Compound	Space group	System	Method	Remark	Result
Zr3RhIrIn3	P-6	Ir-193 Mossbauer data	r²SCAN	-	quadrupole splitting (Ir) 4.32 mm/s; field gradient Vzz (Ir) 28.0 ×10²¹ V/m²; field gradient's asymmetry (Ir) 0.00
BaCuAuGe2	I-4m2	-	r²SCAN	-	field gradient Vzz (Au) 1.35 ×10²¹ V/m²; field gradient's asymmetry (Au) 0.00; quadrupole coupling size (Au) 17.9 MHz; highest NQR line (Au) 8.95 MHz
SrMg3TiN4	I4_1/a	Ti-site Al, Δμ at the growth limit of lowest defect ΔHf	r2SCAN with HSE06 band edges	further charges may be stable	formation energy with Fermi level in mid gap 0.13 eV
Sc2NiIrIn4	Amm2	Ir-193 Mossbauer data	r²SCAN	-	quadrupole splitting (Ir) 1.06 mm/s; field gradient Vzz (Ir) 6.80 ×10²¹ V/m²; field gradient's asymmetry (Ir) 0.28
Cu3VTe3S	R3m	n-type carriers	HSE06 with spin–orbit coupling	-	Seebeck coefficient at 600 K (doping 1e+18 per cm³) -767 μV/K; Seebeck coefficient at 600 K (doping 1e+19 per cm³) -569 μV/K; Seebeck coefficient at 600 K (doping 1e+20 per cm³) -372 μV/K; Seebeck coefficient at 600 K (doping 1e+21 per cm³) -183 μV/K
CaMnPtGe2	I-4m2	-	r²SCAN	-	field gradient Vzz (Mn) 0.59 ×10²¹ V/m²
C15H19AuClN3O	P21	-	r2SCAN+rVV10	-	field gradient Vzz (Au) -66.4 ×10²¹ V/m²; field gradient's asymmetry (Au) 0.02; quadrupole coupling size (Au) 878 MHz; highest NQR line (Au) 439 MHz
FeNiPt3	C2/c	-	r2SCAN with spin–orbit coupling	-	orbital moments (spins along [4 0 −1], Fe) 0.072 μB; orbital moments (spins along [4 0 −1], Ni) 0.027 μB; orbital moments (spins along b, Fe) 0.079 μB; orbital moments (spins along b, Ni) 0.014 μB
Ru3P2	P-3m1	-	r²SCAN	-	least unscreened plasma energy over polarisations 4.85 eV; lowest plasmon 23.12 eV; width of hyperbolic range 0.00 eV
KCeAuSe3	Cmcm	-	r2SCAN+rVV10	-	field gradient Vzz (Au) -9.67 ×10²¹ V/m²; field gradient's asymmetry (Au) 0.18; quadrupole coupling size (Au) 128 MHz; highest NQR line (Au) 64.3 MHz
yttrium orthovanadate (YVO4)	Cmcm	vanadium-site Mo, Δμ at the growth limit of lowest defect ΔHf	r2SCAN with HSE06 band edges	further charges may be stable	formation energy with Fermi level in mid gap -0.48 eV
Sr2LaTaO6	P2_1/c	hole transport	r2SCAN with spin–orbit coupling	The holes are so heavy that they may hop rather than move in bands, which the calculation assumes	highest power factor over relaxation time (300 K) 15 ×10¹⁰ W/(m K² s); highest power factor over relaxation time (600 K) 18 ×10¹⁰ W/(m K² s); highest power factor over relaxation time (900 K) 19 ×10¹⁰ W/(m K² s)